First-principles data

DFT (r2SCAN) gives In₂GaAlO₆ (P6̄m2) (remark: doubtful: it includes the strain energy of another functional's geometry) a ΔHf of -2.23 eV per atom.
DFT (PBEsol) predicts that monoclinic HfO2 (P21/c) (-1% biaxial strain in the (100) plane) (remark: doubtful) has a hole effective mass (harmonic mean over directions) of 2.463 m₀.